Simulation summary

| Compound | Symmetry | Case | Functional | Remark | Result |
|---|---|---|---|---|---|
| TiSi | Pnma | vacancy-assisted Sn migration, on Si's site, paired with a vacancy of Si, axes b < c < a, rich limits set by the pure elements or spontaneous vacancies, ignoring other compounds | r2SCAN | this method missed its lab check; diffusion in real samples may be far faster | activation energy of diffusion with equilibrium vacancies (Ti-rich) 4.25 eV; activation energy of diffusion with equilibrium vacancies (Si-rich) 5.86 eV |
| MoC | P-6m2 | vacancy-assisted vanadium migration, on Mo's site, paired with a vacancy of Mo, rich limits set by the pure elements or spontaneous vacancies, ignoring other compounds | optB86b-vdW on r2SCAN geometries | the same calculation in r2SCAN missed its lab check; diffusion in real samples may be far faster | activation energy of diffusion with equilibrium vacancies (Mo-rich) 8.93 eV; activation energy of diffusion with equilibrium vacancies (C-rich) 8.48 eV |
| NiSi2 | Fm-3m | vacancy-assisted Rh migration, on Ni's site, paired with a vacancy of Ni, rich limits set by the pure elements or spontaneous vacancies, ignoring other compounds | RPBE on r2SCAN geometries | the same calculation in r2SCAN missed its lab check; an upper bound; diffusion in real samples may be far faster | activation energy of diffusion with equilibrium vacancies (Ni-rich) 5.80 eV; activation energy of diffusion with equilibrium vacancies (Si-rich) 4.86 eV |
| RuSi | Pm-3m | vacancy-assisted La migration, on Si's site, paired with a vacancy of Si, rich limits set by the pure elements or spontaneous vacancies, ignoring other compounds | optB86b-vdW on r2SCAN geometries | the same calculation in r2SCAN missed its lab check; diffusion in real samples may be far faster | activation energy of diffusion with equilibrium vacancies (Ru-rich) 1.29 eV; activation energy of diffusion with equilibrium vacancies (Si-rich) 1.89 eV |
| HfB2 | P6/mmm | vacancy-assisted Li migration, on Hf's site, paired with a vacancy of Hf, rich limits set by the pure elements or spontaneous vacancies, ignoring other compounds | r2SCAN | this method missed its lab check; may not be converged with the cell's size; diffusion in real samples may be far faster | activation energy of diffusion with equilibrium vacancies (Hf-rich) 10.14 eV; activation energy of diffusion with equilibrium vacancies (B-rich) 6.93 eV |
| NiAl | Pm-3m | Cr migration by the vacancy mechanism, on Ni's site, paired with a vacancy of Ni, rich limits set by the pure elements or spontaneous vacancies, ignoring other compounds | PBEsol on r2SCAN geometries | the same calculation in r2SCAN missed its lab check; an upper bound; diffusion in real samples may be far faster | activation energy of diffusion with equilibrium vacancies (Ni-rich) 3.75 eV; activation energy of diffusion with equilibrium vacancies (Al-rich) 2.63 eV |
| CoSi2 | Fm-3m | vacancy-assisted Ir migration, starting from Ir on Si's site and a vacancy of Si, whose lowest pair has Ir moved to Co's site, rich limits set by the pure elements or spontaneous vacancies, ignoring other compounds | RPBE on r2SCAN geometries | the same calculation in r2SCAN missed its lab check; an upper bound; a lower path may be missing; diffusion in real samples may be far faster | activation energy of diffusion with equilibrium vacancies (Co-rich) 2.96 eV; activation energy of diffusion with equilibrium vacancies (Si-rich) 3.58 eV |
| Nb4N3 | I4/mmm | vacancy-assisted Ta migration, on Nb's site, paired with a vacancy of Nb, rich limits set by the pure elements or spontaneous vacancies, ignoring other compounds | PBEsol on r2SCAN geometries | the same calculation in r2SCAN missed its lab check; diffusion in real samples may be far faster | activation energy of diffusion with equilibrium vacancies (Nb-rich) 5.57 eV; activation energy of diffusion with equilibrium vacancies (N-rich) 3.54 eV |
| Al3Ru2 | I4/mmm | vacancy-assisted Be migration, on Al's site, paired with a vacancy of Al, rich limits set by the pure elements or spontaneous vacancies, ignoring other compounds | optB86b-vdW on r2SCAN geometries | the same calculation in r2SCAN missed its lab check; diffusion in real samples may be far faster | activation energy of diffusion with equilibrium vacancies (Ru-rich) 2.76 eV; activation energy of diffusion with equilibrium vacancies (Al-rich) 3.87 eV |
| Hf | P63/mmc | vacancy-assisted Pd migration, on Hf's site, paired with a vacancy of Hf | r2SCAN | this method missed its lab check on differences between solutes | activation energy of diffusion with equilibrium vacancies 3.20 eV; activation energy of diffusion at a fixed vacancy concentration 0.68 eV |
| NbSi2 | P6222 | Au migration by the vacancy mechanism, on Si's site, paired with a vacancy of Si, rich limits set by the pure elements or spontaneous vacancies, ignoring other compounds | RPBE on r2SCAN geometries | the same calculation in r2SCAN missed its lab check; diffusion in real samples may be far faster | activation energy of diffusion with equilibrium vacancies (Nb-rich) 2.12 eV; activation energy of diffusion with equilibrium vacancies (Si-rich) 2.91 eV |
| IrSi | Pnma | vacancy-assisted Mn migration, on Ir's site, paired with a vacancy of Ir, axes b < a < c, rich limits set by the pure elements or spontaneous vacancies, ignoring other compounds | r2SCAN | this method missed its lab check; diffusion in real samples may be far faster | activation energy of diffusion with equilibrium vacancies (Ir-rich) 4.33 eV; activation energy of diffusion with equilibrium vacancies (Si-rich) 2.86 eV |